Within r2SCAN, an excess Cu atom in non-crystalline WN (relaxed from the largest voids, mean over sites) (remark: a learned potential made the glass) is found to have a Bader partial charge of copper at rest, not at the saddle point of 0.36 e, a volume assigned to copper at rest by Bader partitioning of the charge density of 11.3 Å3, a magnetic moment of Cu at its equilibrium site of 0.0 μ_B and an equilibrium distance between Cu and the closest atom of 1.94 Å.
Within PBEsol on rescaled r2SCAN geometries, a suspended 0.57 nm diameter [110]-oriented nanowire of cubic titanium nitride (TiN) (space group Fm3̄m) (8 atoms per repeat, as Ti4N4, 300 K, current along the wire) (remark: not checked against measurements) is found to have a conductance in the ballistic limit (Fermi energy shifted by -0.2 eV) of 3.87 G₀, a conductance in the ballistic limit (Fermi energy shifted by -0.1 eV) of 2.94 G₀, a conductance in the ballistic limit (Fermi energy shifted by +0.1 eV) of 0.876 G₀ and a conductance in the ballistic limit (Fermi energy shifted by +0.2 eV) of 1.22 G₀.
Within PBEsol ΔSCF on r2SCAN+rVV10 geometries, an O atom (bonded to H and C, and to Al of the surface) of intact adsorbed BuOH on amorphous Al₂O₃ bearing 7.2 OH groups per square nanometer (coverage 0.90 per nm²) (remark: one small patch, and a learned potential made the glass; the surface is metastable, as it has a lower form) is found to have a BE(O 1s) relative to E_vac of the surface prior to adsorption (single-line experimental calibration) of 539.45 eV and a XPS chemical shift of O 1s from the substrate component of 3.41 eV.
Within LAK + Boltzmann transport with a constant mean free path, Nb3Se4 (space group P63/m) (r2SCAN structure) (remark: the same calculation in r2SCAN missed its lab check; the mean Hall coefficient's sign depends on the scattering that is assumed; so anisotropic that a polycrystal's value can lie far from the mean) is found to have an ordinary low-field Hall coefficient R_H for B ∥ a at 295 K (negative for electrons) of 0.632 ×10⁻¹⁰ m³/C, a normal Hall coefficient at 295 K in a weak magnetic field parallel to c (negative for n-type conduction) of -32.5 ×10⁻¹⁰ m³/C and a direction-averaged ordinary low-field Hall coefficient R_H at 295 K (negative for electrons) of -10.4 ×10⁻¹⁰ m³/C.
the O site occupied by Cl in a stack of amorphous HfO₂ between two TaN(001) contacts with an extra 4.8 O per nm² (2.0 Å from the electrode's outer plane at interface 1, at a site bonded to 2 Hf + 1 Ta, 8.0×10¹³ per cm²) was studied in LAK (remark: one site in one model; includes a wider rearrangement of the stack; not checked against measurements), where its ΔE_f at the gate-electrode Fermi level, Cl₂ and O₂ molecules as references equals 3.69 eV.
Within r2SCAN, an O atom (of a hydroxyl; neighbours In at 2.12 Å (which has 6 O), In at 2.20 Å (5 O), Zn at 2.27 Å (5 O); H at 0.987 Å; 0.99 Å from the defect) at interstitial H (charge -1; as a hydroxyl; nearest metals Zn at 2.6 Å, In at 2.7 Å, In at 2.7 Å, In at 2.8 Å and Zn at 3.0 Å) in amorphous In-Ga-Zn-O (In:Ga:Zn = 2:1:2) (remark: such values missed their lab check; a learned potential made the glass; metals trap two of the electrons, and in HSE06 such forms are almost never as stable as charge +1; includes a lasting rearrangement of the glass) is found to have a nuclear quadrupole coupling constant C_Q of ¹⁷O of -5.45 MHz and an EFG asymmetry parameter η of 0.66.
Within ωB97M-V/SMD//B3LYP-D4, the aqueous cleavage of the Si-O bond of Si(CH3)2F-OSiH3 (a cluster model of a low-k organosilicate) by HF with H3O⁺ (3 further explicit waters, etchant at 1 mol/L, its parts already together, direct path with no adduct) (remark: this method missed its lab check; a lower path may exist) is found to have a ΔG‡(25 °C, largest rise from reactants or any earlier minimum) of 87.5 kJ/mol and a log10 of the Eyring rate constant per bond (s⁻¹) at 25 °C and 1 M preassociated etchant of -2.5.
The reaction Hf(NMe2)4 → Hf(NMe2)3* + NMe2* (opening one of the surface's Si-N bonds; Hf(NMe2)4 = tetrakis(dimethylamido)hafnium) on amorphous Si3N4 with 4.3 F and 4.3 NH per nm² (1.16 nm² cell, gas at 10 Pa) was studied in transition-state theory on optB88-vdW//r2SCAN+rVV10 (remark: r2SCAN+rVV10 missed its lab check on sticking probabilities; crowded by its periodic images; its edge-sharing tetrahedra may be unusually reactive; one patch of a glass that a learned potential made; the saddle may be that of another motion; the slab has a lower form), where its lg(k/s⁻¹) for the reaction starting from the adsorbed state, 250 °C equals 9.4.
Within RPBE on r2SCAN+rVV10 geometries, an MFM capacitor of o-phase (Pca21) Hf₀.₅Zr₀.₅O₂ (001) with its NbN(001) top and bottom electrodes shorted (8 cation planes thick, ordered alloy, rock-salt NbN strained to fit the film, abrupt single-domain model, polarization counted from cubic fluorite) (remark: the same calculation in r2SCAN+rVV10 missed its lab check; the electrode is strained by up to 6.6%; includes any change in the interface's bonding) is found to have an electron barrier change ΔΦ_n upon polarization switching (away from the electrode minus toward it) of 0.73 eV.
Within a mean-field microkinetic model on RPBE//rev-vdW-DF2 (worse than guessing on published processes), thermally activated (plasma-free) ALD of MoSi₂ on tetragonal MoSi₂(112) with Si termination, half-cycles in the order Mo(CO)₆, Si₃H₈ (doses: 10 Pa for 2 s then 100 Pa for 10 s, with 5 s purges) (remark: this model missed its lab check; the model has no sink for the precursor's carbon, so any that stays limits growth; saturation is unsure, as dense layers rebuild the surface; no growth of MoSi2; that may be false, as this functional puts deposition too far uphill) is found to have a net Mo growth per cycle at 100 °C of 0.00 atoms/nm², a net Si growth per cycle at 100 °C of 0.00 atoms/nm², a net Mo growth per cycle at 200 °C of 0.00 atoms/nm², a net Si growth per cycle at 200 °C of 0.00 atoms/nm², a net Mo growth per cycle at 300 °C of 0.00 atoms/nm² and a net Si growth per cycle at 300 °C of 0.00 atoms/nm².
initially bare Ir(111), after adsorbing 11.8 S per nm² (0.76 nm² cell) was studied in RPBE//r2SCAN+rVV10 (remark: a rebuilt layer, which a real surface needn't reach; r2SCAN+rVV10 missed its lab check on level shifts), where its Φ equals 4.69 eV and its modification-induced work function change, ΔΦ equals -0.67 eV.
antipolar orthorhombic Pbca HfO₂ with a beryllium cation fraction of 9.38% and a compensating oxygen-vacancy concentration of 4.69% of O sites (stress-free, one quasi-random Hf29Be3O61 cell) was studied in LDA (remark: not checked against measurements; the polar phase is strongly distorted; a more distorted form of the stress-free polar phase is lower), where its ΔE vs. Pca2_1 equals -11.4 meV per formula unit.
Within r2SCAN ΔSCF, an O atom (bonded to 2 W at 2.07 to 2.54 Å and 2 Zr at 2.09 to 2.18 Å; 1.7 Å into the orthorhombic Hf0.5Zr0.5O2 from the electrode's outer plane that the polarization points towards) in a stack of orthorhombic Hf0.5Zr0.5O2 between W(001) electrodes with 6.0 more O per nm² (remark: atoms' shifts narrowly missed their lab check; one small model of the interface; the stack has a lower, rebuilt form; the shift's zero is unsure by a few tenths of an eV) is found to have an O 1s core-level shift relative to the mean binding energy in orthorhombic Hf₀.₅Zr₀.₅O₂ 3 to 5.5 Å from the metal of -0.04 eV.
The undissociated screw dislocation in cubic carbon (C) (space group Fd3̄m) (Burgers vector 1/2⟨110⟩, line along ⟨110⟩, core structure: glide set, reconstructed with a double period, dipole array with cores 12 Å apart) was studied in r2SCAN (remark: not checked against measurements), where its E_c at r_0 = b equals 1.598 eV/Å, its dislocation energy per unit length, including core and elastic contributions equals 3.337 eV/Å, its Kb²/4π equals 1.703 eV/Å and its excess volume per unit length of dislocation line equals 1.8 Å³/Å.
an excess Ru atom in non-crystalline Ta₃N₅ (charge +2, mean over cells) was studied in DD-PBE0 on r2SCAN geometries (remark: not checked against measurements; a learned potential made the glass), where its activation barrier for moving 10 Å from the ground-state site equals 3.07 eV.
Within r2SCAN, C at the Σ7 (111) twist grain boundary in fcc Cu (most stable interstitial site, one solute atom per 1.16 nm²) (remark: this method missed its lab check) is found to have a segregation energy from interstitial solution in bulk copper (negative when the solute is bound) of -0.58 eV.